{"formula": "amorphous HfO2 surface with an F coverage of 6.7 nm⁻²", "case": "top Hf atom (originally bonded to 5 F and 1 O) carrying 1 CH3 (the surface has 1 F fewer), 1.19 nm² slab cell", "xc": "r2SCAN+rVV10", "remark": "one patch of a glass that a learned potential made; the surface is metastable, as it has a lower form", "Bader charge of the Hf atom [e]": 2.65, "summed ligand Bader charge [e]": -0.50, "displacement of the Hf atom away from the surface [Å]": -0.03, "smallest bond length linking the hafnium atom to the surface [Å]": 1.96, "CN of Hf to the surface (remaining bonds, excluding ligands)": 5}